Computed values

formula, symmetry, system, method, E_form [eV]
IrGa2, No. 189, "neutral missing Ga atom (12-fold site), 27-atom supercell, Ga-rich conditions", SevenNet-0 (machine-learned potential), 1.04